Computed values

Q: What does r2SCAN give for In₂RuY (Cmcm)?
A: The Y 4d orbital occupancy per atom is 2.0, the yttrium 4d band centre (filled states only, Fermi level at zero) is -2.40 eV, the Ru 4d orbital occupancy per atom is 7.6, the ruthenium 4d band centre (filled states only, Fermi level at zero) is -1.72 eV, the In 5s orbital occupancy per atom is 1.1 and the indium 5s band centre (filled states only, Fermi level at zero) is -6.04 eV.

Q: What does r2SCAN give for Al₂CoCuPt₂Ti₂ (P-4m2)?
A: The Cu 3d orbital occupancy per atom is 9.7, the copper 3d band centre (filled states only, Fermi level at zero) is -3.45 eV, the Al 3p orbital occupancy per atom is 2.7 and the aluminum 3p band centre (filled states only, Fermi level at zero) is -3.90 eV.

Q: What does r2SCAN give for Ag3In (I4/mmm)?
A: The Ag 4d orbital occupancy per atom is 9.8, the silver 4d band centre (filled states only, Fermi level at zero) is -5.11 eV, the In 5s orbital occupancy per atom is 1.4, the indium 5s band centre (filled states only, Fermi level at zero) is -5.99 eV, the In 5p orbital occupancy per atom is 2.6 and the indium 5p band centre (filled states only, Fermi level at zero) is -3.26 eV.

Task: estimate the r2SCAN result for Na₄O₈ScY₃ (R-3m).
Answer: Y 4d orbital occupancy per atom 1.3, centroid of the occupied Y 4d PDOS (E_VBM = 0) -1.78 eV, Sc 3d orbital occupancy per atom 1.2, centroid of the occupied Sc 3d PDOS (E_VBM = 0) -1.66 eV, O 2p orbital occupancy per atom 5.1 and centroid of the occupied O 2p PDOS (E_VBM = 0) -1.19 eV

Q: What does r2SCAN give for Fe₃Nb₂Si (P6₃/mmc)?
A: The Nb 4d orbital occupancy per atom is 4.4, the niobium 4d band centre (filled states only, Fermi level at zero) is -2.40 eV, the Fe 3d orbital occupancy per atom is 6.7, the iron 3d band centre (filled states only, Fermi level at zero) is -2.72 eV, the Si 3p orbital occupancy per atom is 3.1 and the silicon 3p band centre (filled states only, Fermi level at zero) is -4.11 eV.

Task: estimate the r2SCAN result for Mo2N (I41/amd).
Answer: Mo 4d orbital occupancy per atom 4.9, molybdenum 4d band centre (filled states only, Fermi level at zero) -3.42 eV, N 2p orbital occupancy per atom 4.0 and nitrogen 2p band centre (filled states only, Fermi level at zero) -6.79 eV

Q: What does r2SCAN+rVV10 give for CsAg2AuTe2 (C2/m)?
A: The Te 5s orbital occupancy per atom is 1.8, the centroid of the occupied Te 5s PDOS (E_VBM = 0) is -11.45 eV, the Te 5p orbital occupancy per atom is 4.8 and the centroid of the occupied Te 5p PDOS (E_VBM = 0) is -2.68 eV.

Task: estimate the r2SCAN result for Fe₄GaV (C2/m).
Answer: Ga 4p orbital occupancy per atom 2.8 and gallium 4p band centre (filled states only, Fermi level at zero) -3.85 eV

Q: What does r2SCAN give for Ga₄Rh₂RuSr (R-3m)?
A: The Ru 4d orbital occupancy per atom is 7.5, the ruthenium 4d band centre (filled states only, Fermi level at zero) is -2.24 eV, the Rh 4d orbital occupancy per atom is 8.4, the rhodium 4d band centre (filled states only, Fermi level at zero) is -2.41 eV, the Ga 4s orbital occupancy per atom is 1.1 and the gallium 4s band centre (filled states only, Fermi level at zero) is -6.76 eV.

Task: estimate the r2SCAN result for Ag₈Ba₂Se₇ (Pmn2₁).
Answer: Ag 4d orbital occupancy per atom 9.8, centroid of the occupied Ag 4d PDOS (E_VBM = 0) -3.87 eV, Ba 5p orbital occupancy per atom 6.0, centroid of the occupied Ba 5p PDOS (E_VBM = 0) -13.07 eV, Se 4p orbital occupancy per atom 4.9 and centroid of the occupied Se 4p PDOS (E_VBM = 0) -2.73 eV

Q: What does r2SCAN+U give for Fe₂O₂₄P₆SbTi₃ (P1)?
A: The Fe 3d orbital occupancy per atom is 6.1, the centroid of the occupied Fe 3d PDOS (E_VBM = 0) is -4.42 eV, the Ti 3d orbital occupancy per atom is 1.9, the centroid of the occupied Ti 3d PDOS (E_VBM = 0) is -5.34 eV, the Sb 5s orbital occupancy per atom is 1.8 and the centroid of the occupied Sb 5s PDOS (E_VBM = 0) is -6.74 eV.

Task: estimate the r2SCAN+rVV10 result for Ba₂Te₄Ti (P2₁/m).
Answer: Te 5p orbital occupancy per atom 4.9 and centroid of the occupied Te 5p PDOS (E_VBM = 0) -1.68 eV

Q: What does r2SCAN give for O₈RuS₂Tl (R-3)?
A: The Tl 6s orbital occupancy per atom is 2.0, the centroid of the occupied Tl 6s PDOS (E_VBM = 0) is -3.47 eV, the Tl 6p orbital occupancy per atom is 0.4, the centroid of the occupied Tl 6p PDOS (E_VBM = 0) is -5.12 eV, the Ru 4d orbital occupancy per atom is 6.2 and the centroid of the occupied Ru 4d PDOS (E_VBM = 0) is -2.08 eV.

Q: What does r2SCAN+U+rVV10 give for C8H14CoO12 (P-1)?
A: The Co 3d orbital occupancy per atom is 7.2, the centroid of the occupied Co 3d PDOS (E_VBM = 0) is -2.07 eV, the H 1s orbital occupancy per atom is 0.5, the centroid of the occupied H 1s PDOS (E_VBM = 0) is -7.14 eV, the C 2p orbital occupancy per atom is 2.4 and the centroid of the occupied C 2p PDOS (E_VBM = 0) is -5.78 eV.

Q: What does r2SCAN+rVV10 give for Cl₁₂FeY₇ (R-3)?
A: The Y 4d orbital occupancy per atom is 1.8, the centroid of the occupied Y 4d PDOS (E_VBM = 0) is -3.26 eV, the Fe 3d orbital occupancy per atom is 6.9, the centroid of the occupied Fe 3d PDOS (E_VBM = 0) is -1.50 eV, the Cl 3p orbital occupancy per atom is 5.4 and the centroid of the occupied Cl 3p PDOS (E_VBM = 0) is -6.08 eV.

Q: What does r2SCAN give for AgC₂Cs (P4₂/mmc)?
A: The Cs 5p orbital occupancy per atom is 6.0, the centroid of the occupied Cs 5p PDOS (E_VBM = 0) is -7.41 eV, the Ag 4d orbital occupancy per atom is 9.7, the centroid of the occupied Ag 4d PDOS (E_VBM = 0) is -2.70 eV, the C 2p orbital occupancy per atom is 3.3 and the centroid of the occupied C 2p PDOS (E_VBM = 0) is -2.02 eV.